A pair made of a Ge-for-Si substitution and a Ga-for-Si substitution in α-quartz silica (charge 0, spin 1/2, about C1 symmetry, nucleus: Si with 4 O at 1.59 to 1.62 Å, 3.52 Å from the atom with the most spin) was studied in PBEsol on HSE06 geometries (remark: HSE06, which gave the structure, may spread the hole too far; the isotropic part lacks core polarization), where its isotropic ²⁹Si hyperfine coupling a equals 3.60 MHz and its axial ²⁹Si hyperfine coupling b (A∥ = a + 2b) equals -0.25 MHz. Within optB88-vdW//rev-vdW-DF2, CHCHCHCHCH(a) → CHCHCCHCH(a) + H(a) on the Rh(100) facet (remark: the same calculation in rev-vdW-DF2 missed its lab check) is found to have an activation barrier from the adsorbed reactant of 0.17 eV.